First-principles data

Compound & Symmetry & Method & Remark & top zone-centre optical mode [cm-1] \\
\hline
Ti5Co6Cu & Immm & PBEsol & without LO-TO splitting & 317 \\